DFT results

Sc2ZrTiCo4 (space group P4/mmm), +3.6% biaxial strain in the (100) plane by PBEsol => magnetic moment per atom 0.24 μB/atom
Al2B2P3As (space group P3m1) by OFR2 => mean atomic volume 16.4 Å³ per atom